Relaxed structures from a DFT study of Y on Zr's site in ZrSiO4 (I41/amd)

They can include metastable forms and reference structures, such as a clean host or a free molecule. Learned potentials proposed many of the starting structures, and made any amorphous part.

A periodic cell (O120Si30YZr29, charge +1, net moment 2 μB), relaxed in HSE06:
180
Lattice="-9.9342 3.3114 -8.982 3.3114 9.9342 8.982 9.9342 -3.3114 -8.982" pbc="T T T"
O 0.005 0.534 -16.854
Si 0.004 1.689 -15.72
O 1.223 1.648 -14.646
O -1.208 1.661 -14.639
Zr -3.301 1.653 -14.235
O 3.319 -0.443 -13.764
O 0 3.755 -13.146
Zr 0.012 1.658 -12.719
O -2.092 1.636 -12.293
O -4.533 1.706 -12.309
O 2.1 1.659 -12.305
O 2.096 4.973 -11.649
Zr 6.6 -1.655 -11.229
Si -3.318 1.732 -11.248
Si 3.316 1.657 -11.228
Zr 0.007 4.979 -11.225
O 0.014 0.443 -10.796
O -6.618 2.855 -10.84
O 0.016 2.876 -10.807
O 3.315 0.438 -10.156
O -3.226 2.915 -10.157
O 3.32 2.871 -10.15
O 3.341 7.095 -10.21
Si 6.628 1.648 -9.729
Si 0.04 1.662 -9.735
Zr -3.288 4.99 -9.725
Zr 3.312 4.952 -9.721
O 5.407 -1.66 -9.308
O 7.835 -1.649 -9.31
O -5.398 4.929 -9.313
O -1.206 4.972 -9.301
O 1.221 4.961 -9.309
O 5.407 4.971 -9.312
O -1.179 1.649 -8.653
O 1.167 8.322 -8.659
O 5.417 1.646 -8.649
O 1.237 1.657 -8.644
Si 6.619 -1.654 -8.232
Zr 3.33 1.634 -8.238
Zr -3.188 1.69 -8.203
Si -6.616 4.937 -8.231
Si 0.011 4.966 -8.225
Y 3.345 8.249 -8.177
O 3.323 -0.452 -7.827
O 3.311 3.679 -7.794
O -3.305 3.751 -7.804
O 3.324 6.076 -7.829
O -3.311 6.176 -7.816
O 6.63 -0.437 -7.156
O -6.575 3.716 -7.152
O 6.615 3.757 -7.156
O -6.625 6.157 -7.157
O 0.004 3.744 -7.149
O 0.012 6.178 -7.146
O 6.629 6.191 -7.134
Zr 0.037 1.655 -6.725
Zr 6.625 1.657 -6.736
Si 3.311 4.902 -6.728
Si -3.307 4.972 -6.73
Zr 0.004 8.283 -6.747
O -4.54 1.663 -6.373
O 2.099 1.622 -6.306
O 4.534 1.643 -6.301
O -2.09 1.675 -6.301
O 8.717 1.681 -6.311
O -4.533 8.261 -6.324
O -2.097 8.257 -6.331
O 2.053 8.278 -6.227
O 4.551 8.272 -6.189
O -4.525 4.974 -5.658
O -2.091 4.959 -5.655
O 8.71 4.979 -5.666
O 2.097 4.934 -5.646
O 4.521 4.935 -5.642
Si -3.341 1.662 -5.255
Si -3.31 8.259 -5.255
Si 3.314 1.639 -5.233
Si 9.933 1.665 -5.234
Zr 6.616 4.95 -5.232
Zr -6.614 4.972 -5.235
Zr 0.004 4.979 -5.232
Si 3.277 8.276 -5.183
O -0.038 0.423 -4.827
O 6.645 0.436 -4.815
O 0.035 2.859 -4.794
O 6.619 2.868 -4.821
O -6.632 7.057 -4.826
O -0.017 7.062 -4.799
O 6.628 7.056 -4.776
O -0.038 9.507 -4.812
O 3.315 0.426 -4.159
O -3.357 2.873 -4.177
O 9.933 2.879 -4.159
O -3.314 7.051 -4.167
O -3.305 9.48 -4.192
O 3.28 2.843 -4.137
O 3.283 7.056 -4.114
O 3.294 9.497 -4.117
Zr 9.915 4.968 -3.751
Si -0.059 1.627 -3.749
Si 6.637 1.655 -3.744
Zr -3.315 4.96 -3.743
Zr 3.306 4.961 -3.732
Si -6.628 8.274 -3.749
Si -0.022 8.291 -3.74
Si 6.611 8.276 -3.704
O -5.406 4.973 -3.325
O -1.221 4.963 -3.318
O 1.211 4.976 -3.317
O 5.394 4.956 -3.318
O 7.825 4.957 -3.325
O 5.418 1.647 -2.666
O -1.253 1.7 -2.669
O 7.848 1.678 -2.665
O -5.411 8.267 -2.674
O -1.233 8.281 -2.654
O 1.167 1.537 -2.639
O 1.183 8.322 -2.642
O 5.391 8.277 -2.645
O 7.827 8.276 -2.64
Zr -3.327 8.249 -2.262
Zr 3.354 1.639 -2.239
Si -0.005 4.985 -2.25
Si 6.611 4.967 -2.246
Zr 3.297 8.275 -2.226
O -3.364 10.347 -1.899
O -3.314 3.747 -1.827
O 3.294 3.733 -1.82
O 9.926 3.758 -1.832
O -3.31 6.175 -1.823
O 3.297 6.171 -1.81
O 9.921 6.186 -1.847
O 0.015 3.77 -1.17
O 6.607 3.751 -1.171
O -0.009 6.194 -1.167
O 6.607 6.182 -1.174
O -0.088 10.43 -1.166
Si 9.906 4.977 -0.754
Si -3.267 11.546 -0.84
Zr -0.019 1.752 -0.702
Si 3.299 4.952 -0.743
Zr -0.025 8.254 -0.745
Zr 6.616 8.271 -0.742
O 2.107 1.651 -0.334
O -2.104 8.297 -0.322
O 2.077 8.29 -0.33
O 4.515 8.274 -0.326
O -1.85 11.391 0.006
O 4.514 4.947 0.332
O -2.088 4.968 0.326
O 2.085 4.96 0.335
O 8.681 4.965 0.31
O -4.278 11.602 0.395
Zr 6.616 4.962 0.745
Si 3.298 8.278 0.741
Zr -0.001 5.003 0.77
Si -3.319 8.291 0.757
O -0.003 2.934 1.193
O -0.018 7.085 1.162
O 6.623 7.052 1.157
O 0.022 9.513 1.158
O 3.295 7.058 1.813
O 9.929 7.071 1.833
O 3.304 9.495 1.817
Zr 3.309 4.951 2.24
Si -0.009 8.303 2.24
Si 6.629 8.267 2.227
Zr -3.367 11.576 2.37
O 1.214 4.987 2.67
O 1.205 8.283 3.309
O 5.408 8.276 3.289
O 7.842 8.273 3.308
Zr 3.298 8.26 3.692
O 3.311 6.174 4.15
O -0.03 10.379 4.798
Zr 6.632 8.261 5.178
O 2.087 8.262 5.618
O 4.539 8.251 5.575
Si 3.333 8.226 6.63
O 3.454 9.611 7.559

A periodic cell (O120Si30YZr29, net moment 1 μB), relaxed in HSE06:
180
Lattice="-9.9342 3.3114 -8.982 3.3114 9.9342 8.982 9.9342 -3.3114 -8.982" pbc="T T T"
O 0.015 0.534 -16.817
Si 0.006 1.702 -15.715
O -1.208 1.673 -14.629
O 1.222 1.665 -14.633
Zr -3.306 1.654 -14.235
O 3.321 -0.439 -13.762
O -0.006 3.759 -13.146
Zr 0.01 1.66 -12.722
O -2.097 1.635 -12.292
O -4.541 1.706 -12.309
O 2.101 1.662 -12.303
O 2.09 4.954 -11.66
Zr 6.628 -1.66 -11.23
Si -3.325 1.729 -11.249
Si 3.319 1.661 -11.228
Zr 0.006 4.979 -11.23
O 0.014 0.444 -10.798
O -6.618 2.861 -10.845
O 0.01 2.876 -10.808
O 3.318 0.438 -10.159
O -3.228 2.912 -10.159
O 3.348 7.026 -10.248
O 3.321 2.871 -10.15
Si 6.631 1.647 -9.735
Si 0.039 1.662 -9.735
Zr -3.302 4.991 -9.736
Zr 3.314 4.977 -9.729
O 5.41 -1.658 -9.307
O 7.838 -1.652 -9.321
O -5.397 4.933 -9.311
O -1.213 4.977 -9.308
O 1.214 4.965 -9.316
O 5.416 4.969 -9.317
O -1.181 1.647 -8.656
O 5.419 1.645 -8.658
O 1.237 1.657 -8.649
O 1.128 8.282 -8.636
Si 6.63 -1.655 -8.237
Zr 3.331 1.647 -8.242
Zr -3.189 1.684 -8.204
Si -6.612 4.939 -8.231
Si 0.005 4.968 -8.234
Y 3.324 8.279 -8.246
O 3.317 -0.447 -7.825
O -3.305 3.749 -7.806
O 3.319 3.687 -7.791
O 3.324 6.089 -7.838
O -3.316 6.178 -7.819
O 6.637 -0.438 -7.16
O 0.002 3.745 -7.164
O 6.617 3.758 -7.159
O -6.625 6.161 -7.16
O -6.574 3.721 -7.147
O -0.004 6.174 -7.146
O 6.638 6.192 -7.137
Zr 0.039 1.658 -6.718
Zr 6.63 1.656 -6.741
Si 3.316 4.919 -6.737
Si -3.309 4.972 -6.735
Zr 0.005 8.279 -6.748
O -4.54 1.663 -6.373
O 2.108 1.643 -6.312
O 4.543 1.637 -6.315
O -2.093 1.664 -6.307
O 8.716 1.679 -6.313
O -4.534 8.264 -6.322
O -2.1 8.263 -6.331
O 2.044 8.285 -6.23
O 4.55 8.276 -6.201
O 2.1 4.946 -5.654
O -4.524 4.974 -5.66
O -2.094 4.962 -5.661
O 4.528 4.957 -5.651
O 8.715 4.973 -5.669
Si -3.34 1.659 -5.257
Si -3.311 8.264 -5.254
Si 3.327 1.653 -5.241
Si 9.933 1.665 -5.239
Zr -6.616 4.977 -5.236
Zr 0.005 4.975 -5.24
Zr 6.62 4.953 -5.234
Si 3.276 8.282 -5.199
O 0.007 0.449 -4.825
O 6.641 0.438 -4.818
O 0.01 2.875 -4.829
O 6.618 2.87 -4.825
O -6.631 7.061 -4.833
O -0.017 7.062 -4.798
O 6.633 7.06 -4.777
O -0.04 9.509 -4.808
O 3.313 0.439 -4.17
O -3.346 2.872 -4.181
O 3.327 2.868 -4.165
O 9.937 2.88 -4.164
O -3.307 7.052 -4.171
O -3.309 9.484 -4.19
O 3.286 7.064 -4.122
O 3.298 9.501 -4.124
Si 0.004 1.663 -3.744
Si 6.628 1.657 -3.746
Zr -3.309 4.96 -3.748
Zr 3.308 4.966 -3.741
Zr 9.931 4.969 -3.748
Si -6.627 8.274 -3.749
Si -0.02 8.29 -3.74
Si 6.621 8.279 -3.702
O -5.403 4.976 -3.327
O -1.217 4.954 -3.324
O 1.214 4.964 -3.321
O 5.399 4.969 -3.325
O 7.829 4.96 -3.326
O 5.412 1.65 -2.669
O -1.224 1.673 -2.685
O 1.225 1.682 -2.676
O 7.845 1.679 -2.672
O -5.402 8.243 -2.687
O -1.231 8.277 -2.654
O 1.186 8.321 -2.643
O 5.399 8.28 -2.645
O 7.839 8.278 -2.64
Zr 3.311 1.657 -2.253
Zr -3.328 8.252 -2.264
Si -0.002 4.954 -2.248
Si 6.613 4.973 -2.249
Zr 3.303 8.279 -2.23
O -3.364 10.35 -1.9
O -3.309 3.746 -1.833
O 3.313 3.748 -1.826
O 9.917 3.757 -1.836
O -3.304 6.174 -1.83
O 3.299 6.182 -1.813
O 9.915 6.184 -1.841
O 0.002 3.75 -1.165
O 6.601 3.755 -1.176
O -0.004 6.181 -1.177
O 6.603 6.188 -1.177
O -0.087 10.425 -1.167
Si 9.89 4.971 -0.754
Si -3.266 11.553 -0.845
Zr 0.007 1.644 -0.745
Si 3.304 4.961 -0.747
Zr -0.019 8.239 -0.744
Zr 6.623 8.277 -0.741
O 2.112 1.642 -0.332
O -2.097 8.294 -0.323
O 2.083 8.292 -0.327
O 4.518 8.28 -0.322
O -1.848 11.39 -0.001
O -2.091 4.972 0.324
O 2.09 4.964 0.33
O 4.515 4.959 0.331
O 8.657 4.97 0.3
O -4.268 11.604 0.395
Zr 6.61 4.966 0.746
Zr 0 4.97 0.751
Si -3.314 8.292 0.754
Si 3.302 8.282 0.751
O 0.002 2.934 1.195
O -0.01 7.075 1.159
O 6.619 7.058 1.161
O 0.025 9.504 1.157
O 3.299 7.063 1.821
O 9.931 7.072 1.831
O 3.305 9.5 1.825
Zr 3.306 4.961 2.241
Si -0.002 8.292 2.238
Si 6.626 8.274 2.23
Zr -3.38 11.579 2.368
O 1.216 4.983 2.669
O 1.211 8.284 3.313
O 5.406 8.278 3.297
O 7.838 8.28 3.309
Zr 3.302 8.277 3.733
O 3.313 6.178 4.155
O -0.031 10.378 4.798
Zr 6.605 8.274 5.186
O 2.09 8.283 5.631
O 4.524 8.285 5.604
Si 3.318 8.281 6.7
O 3.342 9.533 7.718

A periodic cell (O120Si30YZr29, charge -1), relaxed in HSE06:
180
Lattice="-9.9342 3.3114 -8.982 3.3114 9.9342 8.982 9.9342 -3.3114 -8.982" pbc="T T T"
O 0.003 0.544 -16.822
Si 0.002 1.711 -15.72
O -1.211 1.677 -14.637
O 1.216 1.679 -14.635
Zr -3.306 1.652 -14.221
O 3.337 -0.434 -13.79
O -0.005 3.759 -13.148
Zr 0.004 1.656 -12.726
O -4.517 1.661 -12.304
O -2.088 1.655 -12.31
O 2.1 1.654 -12.305
O 2.09 4.943 -11.661
Zr 6.627 -1.657 -11.229
Si -3.299 1.657 -11.23
Si 3.316 1.656 -11.229
Zr 0.004 4.97 -11.231
O 0.004 0.44 -10.801
O -6.599 2.867 -10.816
O 0.001 2.87 -10.81
O 3.313 7.017 -10.25
O 3.316 0.433 -10.16
O -3.286 2.876 -10.159
O 3.315 2.867 -10.151
Si 0.008 1.657 -9.731
Si 6.624 1.654 -9.733
Zr -3.31 4.966 -9.734
Zr 3.312 4.976 -9.729
O 5.405 -1.66 -9.308
O 7.831 -1.647 -9.319
O -5.402 4.961 -9.311
O -1.218 4.971 -9.311
O 1.209 4.957 -9.32
O 5.417 4.956 -9.319
O 5.411 1.647 -8.656
O -1.203 1.659 -8.651
O 1.223 1.65 -8.655
O 1.112 8.279 -8.63
Si 6.624 -1.656 -8.234
Zr 3.316 1.638 -8.24
Zr -3.293 1.658 -8.23
Si -6.62 4.966 -8.236
Si 0 4.966 -8.236
Y 3.313 8.277 -8.235
O 3.317 -0.453 -7.82
O 3.314 3.675 -7.789
O -3.303 3.752 -7.814
O 3.311 6.076 -7.84
O -3.317 6.179 -7.814
O 6.629 -0.438 -7.16
O 0.005 3.747 -7.163
O 6.619 3.747 -7.16
O -6.612 3.759 -7.151
O -6.625 6.185 -7.163
O -0.008 6.173 -7.151
O 6.633 6.173 -7.15
Zr 0.008 1.655 -6.735
Zr 6.624 1.654 -6.737
Si 3.312 4.91 -6.738
Si -3.31 4.966 -6.737
Zr 0.012 8.278 -6.742
O 2.097 1.632 -6.311
O 4.534 1.63 -6.312
O -4.522 1.656 -6.32
O -2.089 1.658 -6.311
O 8.714 1.679 -6.312
O -4.531 8.274 -6.311
O -2.098 8.275 -6.32
O 2.052 8.277 -6.22
O 4.574 8.278 -6.22
O 2.098 4.941 -5.653
O 4.526 4.944 -5.655
O -4.525 4.971 -5.66
O -2.096 4.961 -5.66
O 8.72 4.966 -5.66
Si 3.316 1.644 -5.24
Si -3.312 1.657 -5.242
Si 9.933 1.665 -5.24
Zr -6.622 4.963 -5.241
Zr 0.002 4.969 -5.241
Zr 6.62 4.969 -5.239
Si -3.308 8.274 -5.242
Si 3.313 8.277 -5.215
O 0.001 0.443 -4.821
O 6.629 0.439 -4.82
O 0.004 2.872 -4.829
O 6.619 2.87 -4.82
O -6.624 7.059 -4.829
O -0.023 7.054 -4.808
O 6.647 7.055 -4.809
O -0.021 9.5 -4.809
O 3.313 0.432 -4.161
O -3.317 2.873 -4.165
O 3.319 2.862 -4.166
O 9.936 2.877 -4.161
O -3.303 7.059 -4.165
O -3.31 9.49 -4.166
O 3.312 7.058 -4.134
O 3.313 9.497 -4.134
Si 0.001 1.661 -3.745
Si 6.624 1.655 -3.744
Zr -3.31 4.966 -3.744
Zr 3.31 4.965 -3.744
Zr 9.935 4.969 -3.745
Si -6.621 8.271 -3.745
Si -0.005 8.277 -3.743
Si 6.63 8.277 -3.743
O -5.403 4.973 -3.324
O -1.217 4.959 -3.324
O 1.214 4.966 -3.323
O 5.402 4.966 -3.328
O 7.831 4.959 -3.322
O 5.409 1.649 -2.668
O -1.222 1.679 -2.68
O 1.224 1.677 -2.68
O 7.84 1.66 -2.668
O -5.398 8.253 -2.68
O -1.217 8.28 -2.66
O 1.213 8.276 -2.667
O 5.413 8.278 -2.667
O 7.842 8.275 -2.66
Zr 3.31 1.65 -2.249
Si -0.002 4.964 -2.247
Si 6.613 4.963 -2.248
Zr -3.313 8.278 -2.247
Zr 3.313 8.277 -2.245
O -3.315 3.751 -1.828
O 3.313 3.75 -1.828
O 9.913 3.753 -1.834
O -3.305 6.18 -1.828
O 3.31 6.18 -1.819
O 9.911 6.181 -1.835
O -3.285 10.374 -1.835
O 6.6 3.745 -1.177
O 0 3.754 -1.169
O -0.002 6.187 -1.177
O 6.602 6.182 -1.177
O 0.024 10.373 -1.177
Si 9.879 4.967 -0.751
Zr 0 8.284 -0.754
Zr 6.625 8.271 -0.754
Si -3.254 11.588 -0.751
Zr 0.002 1.644 -0.747
Si 3.306 4.963 -0.749
O 2.106 1.663 -0.338
O -2.091 8.281 -0.326
O 2.097 8.277 -0.329
O 4.529 8.278 -0.329
O -2.096 4.973 0.326
O 2.091 4.97 0.327
O 4.517 4.961 0.331
O 8.645 4.965 0.301
O -2.02 11.589 0.301
O -4.42 11.587 0.352
Zr -0.002 4.983 0.742
Si -3.31 8.276 0.748
Si 3.313 8.277 0.747
Zr 6.607 4.963 0.752
O 0.001 2.945 1.193
O -0.003 7.073 1.162
O 6.62 7.056 1.166
O 0.006 9.499 1.166
O 3.313 7.061 1.822
O 9.927 7.07 1.832
O 3.312 9.493 1.822
Zr 3.306 4.965 2.247
Si -0.001 8.284 2.242
Si 6.627 8.27 2.242
Zr -3.321 11.588 2.24
O 1.217 4.988 2.671
O 1.216 8.28 3.312
O 5.41 8.274 3.312
O 7.84 8.277 3.322
Zr 3.313 8.277 3.738
O 3.314 6.177 4.161
O 0.002 10.376 4.816
Zr 6.625 8.274 5.237
O 2.093 8.278 5.627
O 4.532 8.277 5.627
Si 3.313 8.277 6.708
O 3.312 9.538 7.714
